| Formula | Symmetry | Method | Result |
|---|---|---|---|
| CuS₂O₅ | C2/c, #15 | r2SCAN+rVV10 | distance to the next valence band of its spin 0.00 eV |
| C₁₄H₂₆Cl₄Hg₂N₂O₄P₂S₂ | P-1, #2 | r2SCAN+rVV10 | computed least direct gap with spin-orbit coupling 2.52 eV |
| Co₅Ir | P-62m, #189 | r²SCAN | elastic constant (C11) 379 GPa; elastic constant (C12) 214 GPa; elastic constant (C13) 143 GPa; elastic constant (C33) 446 GPa; elastic constant (C44) 99.5 GPa |
| LaYPdSe₃ | P2₁/m, #11 | r2SCAN+SOC | valence spin splitting 0.00 meV; valence spin splitting coefficient α 0.00 eV Å; conduction spin splitting 0.00 meV; conduction spin splitting coefficient α 0.00 eV Å |
| La6Ag5Al | Cmmm | r²SCAN | reflectance (450 nm) 50 %; reflectance (550 nm) 52 %; reflectance (633 nm) 57 %; reflectance (650 nm) 58 % |
| Pd₅Pt₂In₂ | C2/m, #12 | r²SCAN | resistivity times mean free path along worst axis 15.4 ×10⁻¹⁶ Ω m² |
| RbK₂BiSe₃ | P2₁3, #198 | r2SCAN+rVV10 | mean Bader basin volume (Rb) 29.1 Å³; mean Bader basin volume (K) 21.8 Å³; mean Bader basin volume (Bi) 33.6 Å³; mean Bader basin volume (Se) 43.6 Å³ |
| Mg3Pd2Ga7 | R-3m | r²SCAN | states at the Fermi level 0.34 per eV per atom |
| Y6MgZn | I4/mmm | r²SCAN | formation energy -0.1 eV per atom |
| C₈H₆N₄OS | P-1, #2 | r2SCAN+rVV10 | quadrupole coupling size (S) 30.4 MHz; highest NQR line (S) 15.3 MHz |
| Ba₂RhPdGa₆ | R-3m, #166 | r²SCAN | elastic constant (C11) 129 GPa; elastic constant (C12) 52.3 GPa; elastic constant (C13) 44.1 GPa; elastic constant (C33) 125 GPa; elastic constant (C44) 44.0 GPa; elastic constant (C14) -17.7 GPa |
| C₁₄H₁₁N₃O₄ | P2₁, #4 | r2SCAN+rVV10 | electrons per atom (filled shells, N 2p) 3.0; band centre from the valence band top (filled shells, N 2p) -6.52 eV |